{"compound": "low-density non-crystalline InGaZnO4 (mass density 4.75 g/cm³)", "system": "O atom (bonded to 2 In and 1 Zn at 1.97 to 2.15 Å), defect-free, melt-quenched sample 3", "method": "r2SCAN with semicore states", "remark": "such values missed their lab check; a learned potential made the glass", "¹⁷O quadrupolar coupling constant C_Q [MHz]": 6.44}
{"compound": "interstitial Li atom in borosilicate glass with a B:Si ratio of 4:15", "system": "charge state +1, averaged over cells", "method": "DD-PBE0 on r2SCAN geometries", "remark": "not checked against measurements; the glass is a bond-switching model", "migration barrier over 10 Å from the lowest-energy site [eV]": 0.73}
{"compound": "gas-phase dissociative electron attachment e⁻ + MoO2(NMe2)2 → MoO2(NMe2) + NMe2⁻", "method": "B2GP-PLYP-D3(BJ)//ωB97X-D3(BJ)", "remark": "not checked against measurements", "0 K thermochemical threshold energy [eV]": 3.08}
{"compound": "an isolated pair of neutral C and Se atoms", "system": "lowest electronic state found, relative to the separate atoms", "method": "scalar-relativistic PBE0", "remark": "not checked against measurements", "V(r = 0.4 Å) [eV]": 843.2, "V(r = 0.45 Å) [eV]": 602.6, "V(r = 0.5 Å) [eV]": 440.4, "V(r = 0.6 Å) [eV]": 250.4, "V(r = 0.7 Å) [eV]": 152.1, "V(r = 0.8 Å) [eV]": 94.23}
{"compound": "alpha-quartz SiO2", "system": "(As_Si–H_i) defect complex, spin-polarized, total moment 1 μB at charge state -1 and 0 μB at charge state -2, not the lowest-energy structure but a metastable one at charge state -1", "method": "DD-r2SCAN", "remark": "one charge is never the lowest (negative U); the pair isn't bound at some charges; one vibration describes it poorly; such values missed their lab check", "Huang–Rhys factor in charge state -1, starting from the geometry of charge state -2": 60, "effective vibrational quantum ħΩ at charge -1 along the generalized coordinate Q between charge states -1 and -2 [meV]": 32, "Huang–Rhys factor in charge state -2, starting from the geometry of charge state -1": 87, "effective vibrational quantum ħΩ at charge -2 along the generalized coordinate Q between charge states -1 and -2 [meV]": 22, "spectral width of the emission at T = 0 K (h⁺ capture, initial q = -2) [eV]": 0.63}
{"compound": "amorphous Ga-Zn oxide (Ga:Zn = 1:5)", "system": "O atom (bonded to 4 Zn; 3.76 Å from the defect) at interstitial H (charge -1; as a hydroxyl; nearest metals Zn at 2.4 Å, Zn at 2.4 Å, Zn at 2.6 Å, Zn at 2.6 Å and Zn at 3.3 Å)", "method": "HSE06 on r2SCAN geometries", "remark": "such values missed their lab check; a learned potential made the glass; it may ionize in a larger cell; metals trap two of the electrons, and in HSE06 such forms are almost never as stable as charge +1; includes a lasting rearrangement of the glass", "¹⁷O quadrupolar coupling constant C_Q [MHz]": -0.56}
{"compound": "polar orthorhombic (Pca21) HfO2 with In on 12.5% of the cation sites and Nb on 12.5% of the cation sites", "system": "stress-free, one quasi-random Hf24In4Nb4O64 cell", "method": "HSE06 hybrid DFT", "remark": "not checked against measurements", "mean electronic dielectric constant": 4.57}
{"compound": "Si3N4/Si(111)", "system": "N atom (bonded to 3 Si at 1.75 to 1.81 Å; 1.2 Å into the amorphous Si3N4 from the interface) in a stack", "method": "r2SCAN ΔSCF on HSE06 geometries", "remark": "atoms' shifts narrowly missed their lab check; one small model of the interface", "ΔBE(N 1s) vs. the amorphous Si3N4 interior mean [eV]": -0.34}